First-principles data

Compound; Case; Method; Remark; Isotropic ¹¹⁵In hyperfine coupling a [MHz]; Axial ¹¹⁵In hyperfine coupling b (A∥ = a + 2b) [MHz]
bixbyite In₂O₃; complex formed by indium-site titanium and indium-site magnesium, charge +1, spin 1/2, on the In site with 6 O at a mean 2.18 Å and the In site with 6 O at a mean 2.19 Å, about C1 symmetry, nucleus: In with 6 O at 2.12 to 2.36 Å, 2.36 Å from the atom with the most spin; r²SCAN on HSE06 geometries; "a lower, rearranged state exists; the isotropic part lacks core polarization"; -27.6; -1.43